RPBE//rev-vdW-DF2 run on the reaction Ru(Cp)* → Ru(cyclo[CCHCHCHCH])* + H* on Ru(10-11) finished: forward barrier Ea,fwd, referenced to the adsorbed reactant = 1.24 eV
rev-vdW-DF2 run on the reaction MoO2Br* → MoO2* + Br* on Mo(110) (remark: this method missed its lab check; an earlier saddle may be higher) finished: forward barrier Ea,fwd, referenced to the adsorbed reactant = 0.29 eV